With r2SCAN on HSE06 geometries, we obtain for Sb on the N site in beta-Si3N4 (charge +1, spin 1/2, on the N site with 3 Si at a mean 1.74 Å, about Cs symmetry, nucleus: N with 3 Si at 1.68 to 1.73 Å, 3.57 Å from the atom with the most spin) (remark: this charge is never the stable one) a quadrupolar coupling constant CQ for nitrogen-14 of -2.10 MHz and a ∫(ρ↑ − ρ↓) dV over the atom's Voronoi cell of 0.027 electrons.
With r2SCAN on HSE06 geometries, we obtain for antisite Ga on the N sublattice in wurtzite GaN (charge 0, spin 1, about C3v symmetry, nucleus: N with 4 Ga at 1.93 to 1.97 Å, 3.25 Å from the atom with the most spin, mean of 6 alike) a quadrupolar coupling constant CQ for nitrogen-14 of 0.38 MHz and a ∫(ρ↑ − ρ↓) dV over the atom's Voronoi cell of 0.077 electrons.
Calculations on C on N's site next to a vacancy of N in Si2N2O in Cmc21 (charge +3, spin 1/2, about C1 symmetry, nucleus: N with 3 Si at 1.64 to 1.76 Å, 2.88 Å from the atom with the most spin) with r2SCAN on HSE06 geometries yield a quadrupolar coupling constant CQ for nitrogen-14 of -2.00 MHz and a ∫(ρ↑ − ρ↓) dV over the atom's Voronoi cell of 0.036 electrons.